{"compound": "the reaction ScCp2* → Sc(Cp)* + (Cp)* on Al/Sc-terminated Al3Sc(111)", "method": "rev-vdW-DF2", "Sc-C bond length in the transition state (breaking bond) [angstrom]": 4.16, "imaginary frequency of the transition state (magnitude, rigid slab) [cm^-1]": 56, "total net Bader charge of the adsorbed species in the TS geometry [e]": 0.10, "ΔZPE‡ (forward) [eV]": 0.00}